| Compound | Space group | Theory | Total magnetic moment per atom [Bohr magnetons per atom] |
|---|---|---|---|
| CsKV$_{2}$F$_{6}$ | P6$_{3}$/mmc | r²SCAN+U | 0.0 |
| Li$_{5}$Ta$_{3}$S$_{10}$ | C2/m | DFT (r2SCAN) | 0.0 |